Ti(NMe2)4 adsorbed on hydroxylated rutile SnO2(110), with 4.7 terminal OH and 4.7 bridging OH per nm², coverage 0.78 per nm², intact / rev-vdW-DF2//r2SCAN+rVV10 (remark: not checked against measurements; the gap nearly closes, so it's sensitive to the cell and method; depends on the slab's thickness; at best metastable, as a reacted form is lower in r2SCAN+rVV10) / adsorption energy, negative when adsorption is favourable: -0.81 eV
oxidation of the Ge–Si bond in the SiGe cluster model Ge(SiH3)F2-SiH3 by HO2⁻ in water, 3 additional explicit water molecules, 1 M etchant, stepwise oxidation, alternative to the lowest pathway found / PBE0-D3(BJ)/SMD//B3LYP-D4 (remark: this method missed its lab check; rough, as a constrained structure stands in for a saddle; ωB97M-V's barriers for Ge and SiGe are far above those from measured etch rates) / maximum Gibbs energy rise from the reactants or any minimum to a later transition state at 25 °C: 62.7 kJ mol⁻¹
a-Al2O3/a-In3GaZn2O8 stack, O atom (bonded to 1 H at 0.97 Å, 1 Al at 2.08 Å, 1 Zn at 2.08 Å and 1 Ga at 2.12 Å; bonded to the added H; 0.6 Å into the amorphous In3GaZn2O8 from the interface) at Ti on In's site with added H (charge +2; 1.9 Å into the amorphous In3GaZn2O8 from the interface) in a stack / r2SCAN ΔSCF on HSE06 geometries (remark: atoms' shifts narrowly missed their lab check; one small model of the interface) / XPS binding-energy shift of O 1s from the same atom's defect-free value: 2.35 eV
freestanding (100)-oriented Hf0.5Zr0.5O2 thin film 6 cation layers thick, cut from the ferroelectric orthorhombic Pca2_1 phase, spontaneous polarization along c, alternate-plane Hf/Zr ordering, 1×2 surface cell, unterminated, 2 Gd_Hf and 1 V_O in a 51 Å² cell, dopants in the central cation layers / r2SCAN+rVV10 (remark: not checked against measurements; the doped film is only metastable) / mean change on doping in the bond vectors of cation layer 1, counted from the face with the higher vacuum level before doping: 0.36 angstrom / mean change on doping in the bond vectors of cation layer 2, counted from the face with the higher vacuum level before doping: 0.42 angstrom / mean change on doping in the bond vectors of cation layer 3, counted from the face with the higher vacuum level before doping: 0.38 angstrom / mean change on doping in the bond vectors of cation layer 4, counted from the face with the higher vacuum level before doping: 0.13 angstrom / mean change on doping in the bond vectors of cation layer 5, counted from the face with the higher vacuum level before doping: 0.04 angstrom / mean change on doping in the bond vectors of cation layer 6, counted from the face with the higher vacuum level before doping: 0.01 angstrom
amorphous SiO2 with 4.1 F per nm², C atom (bonded to H, C and N; one of 2 alike) of intact adsorbed 1,3-dimethylimidazol-2-ylidene, coverage 0.69 per nm² / HSE06 ΔSCF on r2SCAN+rVV10 geometries (remark: not checked against measurements; one small patch, and a learned potential made the glass; the surface is metastable, as it has a lower form) / core-level C 1s binding-energy shift (relative to C bonded to H, C and N in gaseous IMe): 1.14 eV
TiSi2 (space group Cmcm), one B atom captured by the Ti monovacancy, B surrounded by 3 Si and 3 Ti, Si shifted off lattice sites, counting vacancy formation, α-rhombohedral B as source, removed Ti relative to pure Ti / PBEsol on rescaled r2SCAN geometries (remark: not checked against measurements) / dissolution energy neglecting zero-point vibrations: 4.25 eV
wurtzite GaN, Fe_{Ga}–F_{i}, overall spin moment 4 μB when the defect charge is 0, 5 μB when it is -1 / HISS (remark: the same atoms are lower as another defect; such values missed their lab check) / Eem for electron capture at q = 0 (vertical, if radiative): 2.43 eV / optical ionization energy (vertical) for electron detrapping from charge -1: 3.75 eV / vertical emission energy for radiative hole capture at charge state -1: 0.31 eV / vertical excitation energy from the VBM to the defect level, initial charge state 0: 1.63 eV
reaction Zr(CH3)CpCl2* + H* → ZrCpCl2* + CH4* on Al-terminated D023-ZrAl3(110) / harmonic transition-state theory on rev-vdW-DF2 (remark: this method missed its lab check on barriers) / log10 of the forward rate coefficient in s⁻¹ per surface site at 200 °C, for unit coverages of the reactants: 4.0 / log10 of the forward rate coefficient in s⁻¹ per surface site at 300 °C, for unit coverages of the reactants: 5.6 / log10 of the forward rate coefficient in s⁻¹ per surface site at 400 °C, for unit coverages of the reactants: 6.7 / log10 of the reverse reaction rate per site in s⁻¹ at unit coverages and 300 °C: -2.2
corundum (Al2O3), C_{O}–V_{O}, overall spin moment 1 μB when the defect charge is +3, 0 μB when it is +2 / r2SCAN + one-dimensional multiphonon theory with HSE06 coupling (remark: it has rearranged away from the named sites; one charge is never the lowest (negative U); the repulsion is overstated; such values missed their lab check badly, and real capture can be far faster) / direct nonradiative multiphonon hole capture cross section at T = 300 K, initial charge state +2: 1.6e-21 cm²
InP (space group F-43m), V_In at the P core of the Lomer edge dislocation, Burgers vector 1/2⟨110⟩, line along ⟨110⟩, glide plane (001), core structure: 5/7 ring, one defect per 16.7 Å of line / HSE06 on r2SCAN geometries (remark: the same calculation in r2SCAN missed its lab check in Si; includes the potential of a charged line, which depends on the cell; the crystal between the cell's cores is strongly sheared; a neighbour fills the vacancy at the core or in the bulk) / defect–dislocation binding energy at EF = EV + 0.44 eV, positive for attraction: 2.28 eV / defect–dislocation binding energy at EF = EV + 0.91 eV, positive for attraction: 2.28 eV
otherwise H-saturated Ge(110) surface, band of the umbrella of SiH3 bonded to Si (one mode per cell) at the reacting site after the step Si2H6(g) → Si2H5* + H* (at two bonded surface atoms (bare Ge and bare Ge)), lateral cell size 1.4 nm² / r2SCAN+rVV10 (remark: not checked against measurements; the product may have lower forms) / IR intensity per cell with the field normal to the surface: 29 km/mol
interstitial H near the interface of Al2O3 on cation-terminated In0.5Ga0.5As(001), 4.3 Å into the In0.5Ga0.5As from interface 1, the upper cation-terminated (001) face of In0.5Ga0.5As against Al2O3, bonded to 1 As at charge +1, bonded to 1 Ga at charge -1 / HISS (remark: one site in one model; shallow levels aren't counted; its depth differs with its charge) / stable charge from the valence band maximum to the conduction band minimum of In0.5Ga0.5As: 1 e
amorphous In-Ga-Zn oxide (In:Ga:Zn = 1:3:6), O atom (bonded to 1 In, 1 Ga and 1 Zn; to 1 In, 2 Ga and 1 Zn without the defect; 3.49 Å from the defect) at an O vacancy (charge +2; the missing O was bonded to 2 Ga and 1 Zn; nearest metals Ga at 1.6 Å, Ga at 2.0 Å, Zn at 2.4 Å, Ga at 3.3 Å and Zn at 3.3 Å) / LAK on r2SCAN geometries (remark: such values missed their lab check; a learned potential made the glass; includes a lasting rearrangement of the glass) / nuclear quadrupole coupling constant C_Q of ¹⁷O: 4.66 MHz
Al_Ga + F near the interface of amorphous Al2O3 on amorphous InGaZnO4, 2.2 Å into the a-InGaZnO4 from interface 1 / HSE06 (remark: one site in one model; includes a wider rearrangement of the stack; an unsure charge correction; not checked against measurements) / F binding energy relative to interstitial F 6.3 Å into a-InGaZnO4, positive if bound, EF at midgap of a-InGaZnO4: 0.15 eV
clean (-111) facet of m-ZrO2, ligand transfer O* + COF2 → O-COF* + F*, which hands F to a top Zr atom (originally bonded to 6 O), lateral cell area of 1.33 nm² / ωB97M-V//r2SCAN+rVV10 (remark: not checked against measurements; a higher saddle may lie on the way; a lower path may exist; the ligand ends on another atom; the saddle covers only a later part of the step; the saddle covers only part of the step) / reverse activation energy: 1.28 eV
the reaction HCHO* → CH2* + O* on Mo(110) precovered with 12.5 CO per nm², 1.12 nm² cell / harmonic transition-state theory on r2SCAN+rVV10//rev-vdW-DF2 (remark: the same calculation in rev-vdW-DF2 missed its lab check on clean surfaces' barriers) / log10(k1/s⁻¹), forward step, T = 200 °C: 3.8 / log10(k1/s⁻¹), forward step, T = 300 °C: 5.5 / log10(k1/s⁻¹), forward step, T = 400 °C: 6.7 / log10 of the reverse reaction rate per site in s⁻¹ at unit coverages and 300 °C: -10.0